Compound & Space group & Method & Formation energy [eV/atom] \\
\hline
Ag1 In1 Mo1 O5 & #15 & r2SCAN & -1.60 \\